| crystal | space group | theory | mean distance between the cadmium site and the 6 closest atoms [angstrom] |
|---|---|---|---|
| monoclinic Pb₃Sn₂CdS₆ | C2/m | PBEsol | 2.761 |
| monoclinic Cd₅SnSTeSe₄ | Cm | PBEsol | 2.841 |
| monoclinic Mg₂SnCdSe₄ | C2/m | r2SCAN | 2.879 |
| monoclinic SnCdSSe | P2/m | r2SCAN | 2.822 |
| monoclinic SnCd₂STe₂ | C2/m | r2SCAN | 2.982 |
| monoclinic Cd₂Bi₂O₇ | C2/m | r2SCAN | 2.321 |
| monoclinic Sn₃Cd₄SeTe₆ | C2/m | r2SCAN | 3.062 |
| monoclinic Cd₃Se₂Te | P2/m | r2SCAN | 2.923 |
| monoclinic BaSrCdLaTe₄ | P2/m | r2SCAN | 3.171 |
| monoclinic CdV₂Se₄ | C2/m | r2SCAN | 2.816 |
| monoclinic CaCd₅Se₆ | C2/m | r2SCAN | 2.854 |
| monoclinic Sn₄Cd₃PbSe₂Te₆ | Pm | PBEsol | 3.003 |
| Cd2Sn2S3Te | Cm | PBEsol | 2.845 |
| monoclinic Cd₂TaN₃ | C2/m | r2SCAN | 2.447 |